Calculations on 1T-NiTe2 ((10-10) in-plane biaxial strain of -1.5%) with LDA yield a DOS within ~0.2 eV of E_F of 0.525 states/eV per atom, a ⟨v_F⟩ of 6.252 10⁵ m/s, a total energy per atom referenced to zero strain of 3.835 meV/atom and a mean in-plane stress σ_∥ (positive = tensile) of -1.966 GPa.
Calculations on CuGaI4 [I-4] ((001) in-plane biaxial strain of +2.25%) with GGA-PBE yield a calculated lowest direct bandgap of 1.554 eV.
Calculations on In2Ga3TlSb6 [Pmm2] with PET-OMat-S (machine-learned potential) (remark: without LO-TO splitting) yield a highest optical phonon frequency at Γ of 189 cm-1.
With HSEsol, we obtain for In5AlN6 [R3] a calculated lowest direct bandgap of 1.130 eV.
Calculations on Ag2CuSn [P3m1] with r²SCAN yield an E_form of 0.21 eV per atom.
Calculations on ω-WB2 with GGA-PBEsol yield a second-order elastic constant C33 of 714.4 GPa, a second-order elastic constant C44 of 240.2 GPa, a Voigt-Reuss-Hill Poisson ratio ν_VRH of 0.221, a polycrystalline longitudinal elastic wave velocity v_l of 7.179 km/s, a transverse sound velocity v_t of the polycrystalline aggregate of 4.299 km/s and a Debye characteristic temperature from elastic data of 679.4 K.
Calculations on Pb2ZnO3 [C2/m] with r²SCAN (remark: doubtful) yield a directionally averaged hole effective mass (harmonic mean) of 1.160 mₑ.
Calculations on PdCl2 [Pnnm] with GGA-PBEsol yield an E_form of -0.49 eV per atom. Experimentally, PdCl2 (Pnnm) has a formation enthalpy of -189.9 kJ/mol (298 K).
Calculations on ZrMoS4 [P-6m2] (on the lattice of ZrMoSe4) with r2SCAN+rVV10 (remark: doubtful) yield a DOS within ~0.2 eV of E_F of 0.191 states/eV per atom.
Calculations on Mn2SeTe [P-6m2] with MACE-MPA-0 (machine-learned potential) (remark: without LO-TO splitting) yield a highest optical phonon frequency at Γ of 163 cm-1.
With GGA-PBEsol, we obtain for ordered ZnTe0.5S0.25Se0.25 [Amm2] (at 2 GPa) a longest Te–X distance (X = first-shell neighbor) of 2.583 Å and a dilatation ΔV/V of -3.063 %.
With GGA-PBE, we obtain for LuNbO4 [P-4m2] an E_form of -2.94 eV per atom.
With LDA, we obtain for Ge3Si [P3m1] (-1.5% biaxial strain in the (0001) plane) an atomic volume of 20.6 Å³/atom.
Calculations on YTaO4 [P-4m2] with GGA-PBE yield a lowest optical phonon frequency at Γ (imaginary shown as negative) of -176.8 cm-1.
With LDA, we obtain for a sheet of BiSbS3 (ε_biax = +1.6% in plane) a total energy per atom referenced to zero strain of 3.878 meV/atom and a mean in-plane 2D stress (positive = tensile) of 1.544 N/m.
Calculations on AgLaNb2O7 [I-4m2] (at 2.5 GPa) with LDA yield a calculated bandgap energy of 0.38 eV.
With LDA, we obtain for CaAl2ZrO6 [P4/mmm] (fixed PbAl2ZrO6 cell) a calculated bandgap energy of 1.72 eV.
With GGA-PBEsol, we obtain for CuPt-ordered GaP0.5As0.5 a compression modulus of 77 GPa.
With GGA-PBEsol, we obtain for CuSnF6 [R-3] (uniaxial strain ε = -1% along [0001]) a net magnetic moment μ of 0.12 μB/atom.
With PET-OMat-S (machine-learned potential), we obtain for CoTi [Pm-3m] (fixed CoFe cell) (remark: without LO-TO splitting) a highest optical phonon frequency at Γ of 291 cm-1.
With GGA-PBE, we obtain for ordered Ge0.5Si0.5O2 [C2] ((001) in-plane biaxial strain of +3%) a longest Ge–X distance (X = first-shell neighbor) of 1.759 Å and a strain component in the direction normal to (001) of -0.604 %.
With Stillinger-Weber (force field), we obtain for a sheet of WSeTe (+4.8% biaxial strain in its plane) a total energy per atom referenced to zero strain of 55.88 meV/atom and a mean in-plane 2D stress (positive = tensile) of 5.010 N/m.
Calculations on InGaNAs [P3m1] with GGA-PBE yield an atomic volume of 19.8 Å³/atom.
Calculations on SnTe [Pnma] with rev-vdW-DF2 yield a total energy with respect to the Cmcm structure of -3.80 meV/atom.
With GFN1-xTB (tight binding), we obtain for GaAl6SbAs6 [Cm] an atomic volume of 22.5 Å³/atom.
With GGA-PBE, we obtain for ordered Ge0.125Si0.875C [R3m] (+1.6% biaxial (0001) strain at constant perpendicular cell length) an effective mass of electrons of 0.44 mₑ.
Calculations on ZrPbS4 [P3m1] with LDA (remark: doubtful: the gap is so narrow that the bands may be inverted) yield a directionally averaged hole effective mass (harmonic mean) of 0.783 mₑ.
With LDA, we obtain for ordered GeS0.5Se0.5 [Pmn2_1] ([100]–[001] shear strain: +3.6%) (remark: doubtful: it includes the strain energy of another functional's geometry) a total energy per atom referenced to zero strain of 2.510 meV/atom.
With GGA-PBE, we obtain for Pt2Cu3Al5 [P4/mmm] (+1.5% biaxial (001) strain at constant perpendicular cell length) an average nearest-neighbor distance of 2.647 Å, a minimum first-shell distance around Pt of 2.660 Å and a longest Pt–X distance (X = first-shell neighbor) of 3.190 Å.
Calculations on VSnSSe3 [Pm] with PBE+D3(BJ) yield a net magnetic moment μ of 0.13 μB/atom.
Calculations on Cs2SiF6 [Fm-3m] (fixed Tl2SiF6 cell) with rev-vdW-DF2 yield an effective mass of electrons of 0.49 mₑ.
With LDA, we obtain for ordered PbS0.25Se0.75 [Pmm2] (remark: doubtful) an atomic volume of 27.1 Å³/atom.